{"compound": "polar orthorhombic (Pca21) ZrO2 with Al on 12.5% of the cation sites and compensating vacancies on 3.12% of the O sites", "system": "clamped to the polar phase's (111) plane at +2% biaxial strain, in its own lowest orientation, one quasi-random Zr28Al4O62 cell", "method": "HSE06 on r2SCAN+rVV10 geometries", "remark": "not checked against measurements; the best-oriented polar phase is strongly distorted", "computed band gap (counting any defect levels) [eV]": 5.32}
{"compound": "rock-salt AlN co-doped with 16.7 at.% Ca and 16.7 at.% Ge (cation basis)", "system": "relaxed lattice parameters and positions (zero stress), one Al32Ca8Ge8N48 SQS, no configurational averaging", "method": "HSE06 on r2SCAN+rVV10 geometries", "remark": "this method missed its lab check", "computed band gap (counting any defect levels) [eV]": 3.12}
{"compound": "O-deficient, Tm-doped monoclinic HfO2 (P21/c), 6.25% of cation sites holding Tm and 1.56% of O sites empty for charge neutrality", "system": "relaxed lattice parameters and positions (zero stress), one Hf30Tm2O63 SQS, no configurational averaging", "method": "HSE06 on r2SCAN+rVV10 geometries", "remark": "not checked against measurements; 4f levels left out", "computed band gap (counting any defect levels) [eV]": 5.13}
{"compound": "HfO2 (polar orthorhombic Pca2₁) doped with Gd on 6.25% of the cation sublattice and charge-balanced by vacancies on 1.56% of O sites", "system": "epitaxially strained to the (001) plane of the polar phase at 0% biaxial strain, in its own lowest-energy orientation, single Hf30Gd2O63 SQS", "method": "HSE06 on r2SCAN+rVV10 geometries", "remark": "not checked against measurements; 4f levels left out", "computed band gap (counting any defect levels) [eV]": 4.91}
{"compound": "Sc/Mo co-substituted Pca2₁ HfO2 (Sc on 12.5% of cation sites, Mo on 6.25% of cation sites)", "system": "zero stress, one Hf26Sc4Mo2O64 SQS supercell, best unconstrained minimum-energy path found for switching 32 f.u.", "method": "HSE06 on r2SCAN+rVV10 geometries", "remark": "the saddle is unconfirmed", "computed band gap (at the transition state) [eV]": 3.49}
{"compound": "monoclinic (P21/c) ZrO2 with Sr on 3.12% of the cation sites and Ta on 6.25% of the cation sites", "system": "stress-free, one quasi-random Zr29Ta2SrO64 cell", "method": "HSE06 on r2SCAN+rVV10 geometries", "remark": "not checked against measurements", "computed band gap (counting any defect levels) [eV]": 5.14}
{"compound": "layered hexagonal (held flat) Al0.75Sc0.25N with C on 2.08% of the anion sites and O on 2.08% of the anion sites", "system": "relaxed lattice parameters and positions (zero stress), one Al36Sc12CN46O SQS, no configurational averaging", "method": "PBEsol", "remark": "the same calculation in HSE06 missed its lab check", "computed band gap (counting any defect levels) [eV]": 1.45}
{"compound": "layered hexagonal (held flat) AlN with Y on 33.3% of the cation sites", "system": "clamped to the wurtzite phase's (0001) plane at +1% biaxial strain, one quasi-random Al32Y16N48 cell", "method": "LDA", "remark": "the same calculation in HSE06 missed its lab check", "computed band gap (counting any defect levels) [eV]": 1.34}
{"compound": "Hf0.5Zr0.5O2 + 12.5 at.% Ga (cation basis), orthorhombic Pbca, antipolar, with 3.12% of O sites empty to balance the dopant charge", "system": "epitaxially strained to the (111) plane of the polar phase at 0% biaxial strain, in its own lowest-energy orientation, single Hf14Zr14Ga4O62 SQS", "method": "HSE06 on r2SCAN+rVV10 geometries", "remark": "not checked against measurements", "computed band gap (counting any defect levels) [eV]": 5.50}
{"compound": "Sr/Ta co-substituted Pca2₁ HfO2 (Sr on 6.25% of cation sites, Ta on 12.5% of cation sites)", "system": "relaxed lattice parameters and positions (zero stress), one Hf26Ta4Sr2O64 SQS, no configurational averaging", "method": "HSE06", "remark": "not checked against measurements", "computed band gap (counting any defect levels) [eV]": 5.29}
{"compound": "w-AlN:(Zn,O) with Zn substituting 4.17% of cations and O substituting 4.17% of anions", "system": "zero stress, single Al46Zn2N46O2 SQS, homogeneous polarization switching via the nonpolar h-BN-like phase", "method": "HSE06 on r2SCAN+rVV10 geometries", "computed band gap (at the transition state) [eV]": 4.47}
{"compound": "layered hexagonal (held flat) AlN with Li on 8.33% of the cation sites and Ta on 8.33% of the cation sites", "system": "stress-free, one quasi-random Al40Li4Ta4N48 cell", "method": "LDA", "remark": "the same calculation in HSE06 missed its lab check", "computed band gap (counting any defect levels) [eV]": 0.93}
{"compound": "rutile TiO2 with 1 Y_Ti and 1 Li_i per 16-f.u. cell", "system": "minimum-energy configuration among those examined, symmetry P1, at zero applied stress", "method": "DD-PBE0 on r2SCAN+rVV10 geometries", "remark": "not checked against measurements; the rutile cell can't hold a distortion that may lower it", "computed band gap [eV]": 3.28}
{"compound": "(Sc, W)-codoped t-ZrO2 (P42/nmc) with dopants on 12.5% and 6.25% of cation sites, respectively", "system": "relaxed lattice parameters and positions (zero stress), one Zr26Sc4W2O64 SQS, no configurational averaging", "method": "PBEsol", "remark": "not checked against measurements", "computed band gap (counting any defect levels) [eV]": 2.98}
{"compound": "magnesium- and zirconium-codoped wurtzite Al0.75Sc0.25N, with 8.33% and 8.33% of cation sites occupied, respectively", "system": "relaxed lattice parameters and positions (zero stress), one Al28Sc12Zr4Mg4N48 SQS, no configurational averaging", "method": "HSE06 on r2SCAN+rVV10 geometries", "remark": "this method missed its lab check", "computed band gap (counting any defect levels) [eV]": 3.42}
{"compound": "GaN:Zn,Sn (8.33 and 8.33 cat%, respectively), layered hexagonal structure with the layers fixed flat", "system": "relaxed lattice parameters and positions (zero stress), one Ga40Zn4Sn4N48 SQS, no configurational averaging", "method": "HSE06 on r2SCAN+rVV10 geometries", "remark": "this method missed its lab check", "computed band gap (counting any defect levels) [eV]": 2.14}
{"compound": "polar orthorhombic (Pca21) HfO2 with Be on 3.12% of the cation sites and compensating vacancies on 1.56% of the O sites", "system": "(111) film at 0% biaxial strain, one quasi-random Hf31BeO63 cell, uniform polarization reversal with oxygen crossing the cation planes, through Pbcm", "method": "HSE06 on r2SCAN+rVV10 geometries", "computed band gap (at the transition state) [eV]": 4.91}
{"compound": "Ca/Ta co-substituted ZrO2 (monoclinic, P21/c) with cation fractions of 6.25% and 12.5%, respectively", "system": "relaxed lattice parameters and positions (zero stress), one Zr26Ta4Ca2O64 SQS, no configurational averaging", "method": "HSE06 on r2SCAN+rVV10 geometries", "remark": "not checked against measurements", "computed band gap (counting any defect levels) [eV]": 5.07}
{"compound": "antipolar orthorhombic (Pbca) ZrO2 with S on 3.12% of the anion sites", "system": "Zr32O62S2 periodic cell, no epitaxial constraint, relaxed lattice", "method": "HSE06 on r2SCAN+rVV10 geometries", "remark": "not checked against measurements", "computed band gap (counting any defect levels) [eV]": 4.39}
{"compound": "single layer of SnS-type SnSiSSe with Si and S in the upper sublayer and Sn and Se in the lower sublayer", "system": "polar input structure, geometry optimized", "method": "HSE06 on r2SCAN+rVV10 geometries", "remark": "not checked against measurements; another form is lower than the polar one", "computed band gap [eV]": 1.25}
{"compound": "polar o-ZrO2 with 12.5% of the cations replaced by Ce", "system": "(111) thin film, in-plane biaxial strain -2%, one Zr28Ce4O64 quasirandom supercell, homogeneous ferroelectric switching along the polar/spacer layer-exchange path", "method": "HSE06 on r2SCAN+rVV10 geometries", "computed band gap (at the transition state) [eV]": 4.05}
{"compound": "a bilayer of WSSe (S-W-Se from the bottom) on WSSe (Se-W-S from the bottom) in AbA BcB stacking", "system": "under a vertical pressure of 1 GPa, sites lettered from the bottom, anions in capitals", "method": "HSE06 on r2SCAN+rVV10 geometries", "remark": "not checked against measurements", "computed band gap [eV]": 1.54}
{"compound": "monoclinic (P21/c) ZrO2 with Sr on 6.25% of the cation sites and Ta on 12.5% of the cation sites", "system": "stress-free, one quasi-random Zr26Ta4Sr2O64 cell", "method": "HSE06 on r2SCAN+rVV10 geometries", "remark": "not checked against measurements", "computed band gap (counting any defect levels) [eV]": 5.05}
{"compound": "zinc blende GaN co-doped with 12.5% Sr and 12.5% Hf on the cation sites", "system": "relaxed lattice parameters and positions (zero stress), one Ga36Sr6Hf6N48 SQS, no configurational averaging", "method": "LDA", "remark": "the same calculation in HSE06 missed its lab check", "computed band gap (counting any defect levels) [eV]": 1.00}